Computed values

crystal	case	theory	remark	result
amorphous HfO2 surface with an OH density of 6.7 nm⁻²	reaction OH* + MeSH → SMe* + H2O (MeSH = methanethiol), 1.19 nm² supercell, gas pressure 10 Pa	transition-state theory on r²SCAN+rVV10	not checked against measurements; one patch of a glass that a learned potential made; the product isn't quite the equation's; with estimated vibrations	Ea for desorption of the gaseous product (Arrhenius, 250 °C) 0.54 eV; log10(A_des / s⁻¹) for the gaseous product at 250 °C 17.0; log10 of the first-order rate constant for desorption of the gaseous product in s⁻¹ at 250 °C 11.8
zinc-blende indium arsenide	Al_In center	r²SCAN+rVV10 with HSE06 band edges	this method missed its lab check	sole stable charge state 0.00 e